{"compound": "Sc4FeRh3", "space_group": "I4/mmm, tetragonal", "system": "point defect V_Rh^× (site 1 of 2), supercell size: 32 atoms", "method": "r²SCAN+SOC", "DOS within ~0.4 eV of EF [states/eV per atom]": 0.489}
{"compound": "Cs3GaF6", "space_group": "R-3, rhombohedral", "method": "HISS+SOC", "calculated direct band gap [eV]": 9.332}
{"compound": "CoCu", "space_group": "R-3m", "method": "EAM (force field)", "G_VRH [GPa]": 57.06, "Young's modulus E in the Hill approximation [GPa]": 150.8, "elastic stiffness constant C11 [GPa]": 246.3, "elastic stiffness constant C12 [GPa]": 104.1, "elastic stiffness constant C13 [GPa]": 78.02, "elastic stiffness constant C33 [GPa]": 255.8}
{"compound": "(10-11) Ir3Co2 surface", "space_group": "R-3m, rhombohedral", "system": "4.6-Å-thick slab", "method": "PBEsol+DMFT", "largest long-lived d-shell local moment in the paramagnetic state [μB]": 1.285, "largest instantaneous d-shell moment m_inst [μB]": 1.811, "quasiparticle mass renormalization": 2.171}
{"compound": "(110) NaCl-type PuBi surface", "system": "8.9-Å-thick slab", "method": "LDA", "remark": "not the ground state", "work function Φ [eV]": 4.08}
{"compound": "LiSrP", "space_group": "P4/nmm, tetragonal", "system": "point defect V_Sr^×, supercell size: 24 atoms", "method": "PBEsol", "calculated widest band gap in the vicinity of the Fermi level [eV]": 1.100, "calculated E_LUMO − E_HOMO [eV]": 0.000}
{"compound": "(10-10) Nb2PdAl3 surface", "space_group": "P63/mmc, hexagonal", "system": "13.5-Å-thick slab", "method": "r2SCAN", "DOS within ~0.2 eV of EF [states/eV per atom]": 0.540}
{"compound": "ZrAl3", "space_group": "C2/m, monoclinic", "system": "point defect Hf_Zr, 1 out of 8", "method": "PBEsol", "DOS within ~0.4 eV of EF [states/eV per atom]": 0.263}
{"compound": "CaMg6VO8", "space_group": "P4/mmm", "system": "neutral Mg vacancy (site 2 of 3), 32-atom cell", "method": "r²SCAN-L", "net spin magnetic moment per cell [μB]": 4, "maximum site-projected spin moment [μB]": 1.806}
{"compound": "KCrO2", "space_group": "C2/m, monoclinic", "system": "point defect Pt_Cr, 1 out of 8", "method": "TASK", "remark": "doubtful: the run may have ended in a false, metastable or unconverged electronic or spin state", "net spin magnetic moment per cell [μB]": 2.002}
{"compound": "VSn3S8", "space_group": "R-3m", "method": "PBEsol+DMFT", "largest long-lived d-shell local moment in the paramagnetic state [μB]": 1.062, "largest instantaneous d-shell moment m_inst [μB]": 1.894}
{"compound": "TiMn2Co6As6", "space_group": "R-3", "method": "BEEF-vdW", "remark": "doubtful: it includes the strain energy of another functional's geometry", "energy relative to the composition-weighted average of TiCo2As2 and MnCo2As2 in their P-3m1 forms [meV atom⁻¹]": 3.422}
{"compound": "(110) HfIr2Zn surface", "space_group": "Fm-3m, cubic", "system": "4.4-Å-thick slab", "method": "PBEsol", "work function Φ [eV]": 4.43}
{"compound": "(100) La2Cu2Ga surface", "space_group": "Immm, orthorhombic", "system": "6.4-Å-thick slab", "method": "PBEsol", "work function Φ [eV]": 3.18}
{"compound": "MgIr4", "system": "(110) film, about 13 Å thick ({210} on the underlying cubic axes), with Cu for the outermost Ir", "method": "HSE06", "DOS within ~0.2 eV of EF [states/eV per atom]": 0.516}
{"compound": "Mg5Zn", "space_group": "R32, rhombohedral", "system": "point defect Hg_Zn, 1 out of 8", "method": "r2SCAN", "length of lattice vector a [Å]": 5.353, "cell parameter along the c axis [Å]": 15.14, "average distance from the impurity site to the 12 nearest atoms [Å]": 3.111, "relative change in volume per atom [%]": 0.456}
{"compound": "PdSe2", "space_group": "Pa-3, cubic", "system": "point defect Ga_Pd, 1 out of 8", "method": "HSE06", "remark": "doubtful: it includes the strain energy of another functional's geometry", "energy of substitution [eV]": 0.20}
{"compound": "(10-10) Zr6PdSe2 surface", "space_group": "P-62m, hexagonal", "system": "6.4-Å-thick slab", "method": "PBEsol", "work function Φ [eV]": 3.63}
{"compound": "Ag8In2Sn", "space_group": "C2/m", "system": "(100) surface, 14.3 Å film", "method": "r2SCAN", "avg. NN distance rNN [Å]": 2.887, "film thickness (nucleus to nucleus) [Å]": 13.58, "min. internuclear distance [Å]": 2.842}
{"compound": "TaRuCo", "space_group": "P63/mmc", "method": "r2SCAN", "volume [Å³ per atom]": 13.6}
{"compound": "Tl5BiTe4", "system": "(110)-oriented film, around 9 Å in thickness, indices relative to the ordered structure's axes", "method": "HSE06", "valence band maximum below the vacuum level [eV]": 4.69}
{"compound": "(10-10) CuPtF6 surface", "space_group": "R-3, rhombohedral", "system": "5.8-Å-thick slab", "method": "r²SCAN+rVV10", "conduction band minimum below the vacuum level [eV]": 8.72}
{"compound": "Ta2WVS8", "space_group": "P3m1", "system": "neutral V-on-Ta antisite (site 1 of 2), 36-atom cell", "method": "PBEsol", "DOS within ~0.4 eV of EF [states/eV per atom]": 0.412, "spin polarization around the Fermi energy [%]": -14.17, "net spin magnetic moment per cell [μB]": 4.779, "maximum site-projected spin moment [μB]": 1.332}
{"compound": "Ba2Pt4Ga3Sb", "space_group": "C222, orthorhombic", "system": "point defect Ga_Ba^×, supercell size: 30 atoms", "method": "PBEsol", "DOS within ~0.4 eV of EF [states/eV per atom]": 0.465}